r2SCAN predicts that Ni₂TbGe₂ (I4/mmm) has a density of states within about 0.2 eV of the Fermi level of 0.700 states/eV per atom, a spin polarisation near the Fermi level of -24.84 % and a largest spin moment on one atom of 5.879 μB.
HSE06 gives the (110) face of CuLa₄Mg (P4/mmm) (10.4 Å thick) a density of states within about 0.2 eV of the Fermi level of 1.015 states/eV per atom.
r2SCAN gives the (101) face of Pt₂Hf (I4/mmm) (12.7 Å thick) a density of states within about 0.2 eV of the Fermi level of 0.423 states/eV per atom.
HSE06 gives a (100) surface slab of SnPd₂La₂ (roughly 12 angstroms thick, using the ordered phase's crystallographic axes, outermost lanthanum atoms replaced by yttrium) a density of states within about 0.2 eV of the Fermi level of 0.393 states/eV per atom.
HSE06 gives PtTa₂ (I4/mcm) a density of states within about 0.2 eV of the Fermi level of 0.463 states/eV per atom.
r2SCAN gives an atomically thin sheet of BiSb₂Te₄ (R3̄m) (1 ML) (remark: doubtful) a density of states within about 0.2 eV of the Fermi level of 0.535 states/eV per atom.
PBEsol predicts that the (110) face of InZnBa₂ (Fm3̄m) (8.7 Å thick) has a density of states within about 0.2 eV of the Fermi level of 0.916 states/eV per atom.
r2SCAN+rVV10 predicts that Rh₂CaGe₂ (I4/mmm) has a density of states within about 0.2 eV of the Fermi level of 0.289 states/eV per atom.
BEEF-vdW gives the (110) face of Pt₂Mg₃Ba₂ (C2/m) (12.0 Å thick) a density of states within about 0.2 eV of the Fermi level of 0.501 states/eV per atom.
vdW-DF2 predicts that the (101̄0) face of Ca₆Ba (R3̄) (9.5 Å thick) has a density of states within about 0.2 eV of the Fermi level of 1.195 states/eV per atom.
PBEsol gives the (101̄0) face of Pb₂Ti₆O (P3̄m1) (10.3 Å thick) a density of states within about 0.2 eV of the Fermi level of 1.140 states/eV per atom.
r2SCAN+rVV10 predicts that the (010) face of CoSc₂SiGe (C2/m) (3.9 Å thick) has a density of states within about 0.2 eV of the Fermi level of 0.827 states/eV per atom.
PBEsol predicts that the (101̄0) face of Hf₆Sb₂As (P6̄2m) (19.4 Å thick) (remark: doubtful: the cells may differ in a second way, such as a distortion that only some of them made, so their differences needn't come from the stated change) has a density of states within about 0.2 eV of the Fermi level of 0.698 states/eV per atom.
vdW-DF2 predicts that the (110) face of Al₅CuRu₄ (P4/m) (9.3 Å thick) has a density of states within about 0.2 eV of the Fermi level of 0.652 states/eV per atom.
LDA predicts that the (010) face of SnCu₂Te₃ (Imm2) (12.9 Å thick) has a density of states within about 0.2 eV of the Fermi level of 0.100 states/eV per atom.
N12 gives the (112̄0) face of Sn₂CuPd (P3̄m1) (4.1 Å thick) (remark: doubtful) a density of states within about 0.2 eV of the Fermi level of 0.468 states/eV per atom.
PBEsol predicts that the (110) surface of Fe2CoAl (F-43m) (6.0 Å film) has a density of states within about 0.2 eV of the Fermi level of 0.935 states/eV per atom, a spin polarisation near the Fermi level of -44.12 % and a largest spin moment on one atom of 2.580 μB.
r2SCAN+rVV10 predicts that a sheet of Hf2TaS3Se3 (R3) (2 layers) has a density of states within about 0.2 eV of the Fermi level of 0.417 states/eV per atom.
optPBE-vdW gives the (001) face of Ga₂NiCa (Cmcm) (13.8 Å thick) a density of states within about 0.2 eV of the Fermi level of 0.544 states/eV per atom.
r2SCAN gives the (101̄0) face of magnesium silicide (P6̄2m) (12.2 Å thick) a density of states within about 0.2 eV of the Fermi level of 0.219 states/eV per atom.
r2SCAN predicts that the (110) face of Z-phase CrNbN (6.4 Å thick) has a density of states within about 0.2 eV of the Fermi level of 0.510 states/eV per atom.
HSE06 gives the (010) face of GaCo₅Mn₆ (Cmmm) (6.0 Å thick) a density of states within about 0.2 eV of the Fermi level of 0.237 states/eV per atom and a largest spin moment on one atom of 4.098 μB.
r2SCAN+SOC predicts that the (001) face of Zr₂Sc₂N₃ (C2/m) (10.9 Å thick) has a density of states within about 0.2 eV of the Fermi level of 0.528 states/eV per atom.
PBEsol gives the (11-20) surface of CrWN2 (R3m) (7.1 Å film) (remark: not the ground state; doubtful) a density of states within about 0.2 eV of the Fermi level of 0.576 states/eV per atom, a spin polarisation near the Fermi level of 6.33 % and a largest spin moment on one atom of 1.909 μB.